marcasite-type RuSb2 (space group Pnnm) by MACE-MPA-0 (machine-learned potential) -> highest zone-center phonon frequency of the computed cell 229.3 cm⁻¹
LiLuSiCO6 (space group R3) by SevenNet-0 (machine-learned potential) -> highest zone-center phonon frequency of the computed cell 1335 cm⁻¹
SnGe7C4 (space group C2) by PET-MAD-S 1.6 (machine-learned potential) -> highest zone-center phonon frequency of the computed cell 674.9 cm⁻¹
zinc cadmium antimonide (Zn3CdSb8) (space group P1) by DFT-PBEsol -> highest zone-center phonon frequency of the computed cell 207.1 cm⁻¹, enthalpy of mixing ΔH_mix from the Pna21 end members ZnSb2 and CdSb2 4.864 meV per atom